Within r²SCAN, a Ga atom (bonded to 4 O; 2.84 Å from the defect) at an O vacancy holding one H (charge -1; as H on metal; the missing O was bonded to 3 Ga; nearest metals Ga at 1.7 Å, Ga at 1.8 Å, Ga at 2.2 Å, In at 3.2 Å and Ga at 3.4 Å) in a-In-Ga-O (cation ratio In:Ga = 1:5) (remark: not checked against measurements; a learned potential made the glass; metals trap two of the electrons, and in HSE06 such forms are almost never as stable as charge +1; without the cell's charged background, about 0.2 eV higher per unit of positive charge; with the core hole its sign may differ) is found to have a Ga 1s binding energy shift in the initial-state approximation, relative to the Ga mean in the pristine film of -0.16 eV and a defect-induced initial-state shift in the Ga 1s binding energy of the same atom of -0.36 eV.